Computed values

| crystal | space group | case | theory | remark | result |
|---|---|---|---|---|---|
| TiO2 | C2221 | H substituting for O (site 3 of 3), 1 in 24 | DFT-PBE | doubtful: the moment doesn't fit the electron count, so bands are partly filled on this k-mesh | total spin magnetic moment of the cell 0.882 μ_B; highest spin magnetic moment among all atomic sites 0.128 μ_B |
| GeSb2Se4 | - | neutral germanium-on-antimony antisite defect (Ge_Sb) (site 2 of 2) in a sheet, 28-atom supercell | hybrid DFT (HSE06) | doubtful | total spin magnetic moment of the cell 1 μ_B |
| Sc4Y2O9 | R3, no. 146 | substitutional nitrogen impurity at the oxygen site (N_O) (site 3 of 5), 5.56% N doping | DFT-PBEsol | - | total spin magnetic moment of the cell 1 μ_B; highest spin magnetic moment among all atomic sites 0.585 μ_B |
| Mo4S6SeTe | Pm, no. 6 | substitutional bismuth impurity at the sulfur site (Bi_S) (site 5 of 6), 1 out of 12 | DFT (LDA) | doubtful | total spin magnetic moment of the cell 0.000 μ_B; highest spin magnetic moment among all atomic sites 0.000 μ_B |
| HgZnS2 | P3m1, no. 156 | neutral missing zinc atom (v_Zn) (site 2 of 3), 36-atom supercell | vdW-DF-C09 | doubtful: the moment doesn't fit the electron count, so bands are partly filled on this k-mesh | total spin magnetic moment of the cell 1.556 μ_B; highest spin magnetic moment among all atomic sites 0.281 μ_B |
| HfZrBr8 | P2, no. 3 | neutral bromine interstitial (Br_i), 30-atom supercell | DFT (r2SCAN) | - | total spin magnetic moment of the cell 1 μ_B; highest spin magnetic moment among all atomic sites 0.350 μ_B |
| TiSiO4 (titanium orthosilicate) | C2, no. 5 | substitutional nitrogen impurity at the oxygen site (N_O) (site 4 of 5), 1 out of 24 | DFT-PBE | - | total spin magnetic moment of the cell 1.001 μ_B; highest spin magnetic moment among all atomic sites 0.533 μ_B |
| willemite-II silicon nitride | - | substitutional aluminum impurity at the silicon site (Al_Si), 1 out of 12 | rSCAN | - | total spin magnetic moment of the cell 1 μ_B; highest spin magnetic moment among all atomic sites 0.071 μ_B |
| zinc-blende beryllium selenide | - | substitutional phosphorus impurity at the selenium site (P_Se), 1 out of 27 | SCAN | doubtful: the moment doesn't fit the electron count, so bands are partly filled on this k-mesh | total spin magnetic moment of the cell 0.772 μ_B; highest spin magnetic moment among all atomic sites 0.113 μ_B |
| Ge3Si3N8 | R3, no. 146 | neutral missing nitrogen atom (v_N) (next to 3 Si), 28-atom supercell | PBE+D3(BJ) | - | total spin magnetic moment of the cell 1 μ_B; highest spin magnetic moment among all atomic sites 0.256 μ_B |
| HfVO4 | Pmn2_1, no. 31 | substitutional bismuth impurity at the vanadium site (Bi_V), 1 out of 4 | PBE+U | - | total spin magnetic moment of the cell 2 μ_B; highest spin magnetic moment among all atomic sites 1.072 μ_B |
| Al2CS | R3m, no. 160 | substitutional nitrogen impurity at the carbon site (N_C), (0001) biaxial strain ε_∥ = -2% (ordered-cell indexing), 1 of 7 sublattice sites | DFT-PBE | doubtful | total spin magnetic moment of the cell 0.087 μ_B; highest spin magnetic moment among all atomic sites 0.001 μ_B |
| Ba2AlTaO6 (barium aluminum tantalate) | Fm-3m, no. 225 | neutral missing aluminum atom (v_Al), 40-atom supercell | DFT-PBEsol | doubtful: the moment doesn't fit the electron count, so bands are partly filled on this k-mesh | total spin magnetic moment of the cell 2.635 μ_B; highest spin magnetic moment among all atomic sites 0.297 μ_B |
| cubic strontium titanate | Pm-3m, no. 221 | substitutional indium impurity at the titanium site (In_Ti), 25% In doping | PBE+U | doubtful | total spin magnetic moment of the cell 0.235 μ_B; highest spin magnetic moment among all atomic sites 0.024 μ_B |
| GaAl3N4 | P-43m, no. 215 | substitutional lead impurity at the aluminum site (Pb_Al), 1 out of 12 | DFT-PBEsol | - | total spin magnetic moment of the cell 0.925 μ_B; highest spin magnetic moment among all atomic sites 0.132 μ_B |
| InAl3N4 | P3m1, no. 156 | neutral missing indium atom (v_In), 32-atom supercell | DFT (r2SCAN) | doubtful | total spin magnetic moment of the cell 3 μ_B |